At the PBEsol ΔSCF on r2SCAN+rVV10 geometries level, a surface O atom (bonded to 2 H and Al; donating 2 H bonds to O; level with the adsorbate-free surface's top heavy atom; O-Al 1.79 Å) beside reacted acetic acid (split into C2H3O2 (on Al) and H (on O)) on AlN(0001) with three OH and one H₂O per four outermost Al atoms, one on each (adsorption density 1.00 nm⁻²) (remark: its lab check passed, but had no case like this; the slab has an unscreened polarization field; the surface is metastable, as it has a lower form; the slab's own field lowers the top's lines by roughly 0.55 eV against the substrate's; other products may be lower) shows an O 1s core-level binding energy (CLBE, from the surface's pre-adsorption vacuum level, aligned to one measured peak) of 537.03 eV. According to optB86b-vdW on r2SCAN geometries, vacancy-assisted zinc migration in purple gold (Fm3̄m, cubic) (occupying the Al lattice site, associated with a missing Al atom) (remark: not checked against measurements; activation energies built on it missed their lab check) has an activation energy for migration in three dimensions of 0.94 eV and a highest saddle-point energy for solute jumps, relative to the most stable solute–vacancy pair of 0.73 eV.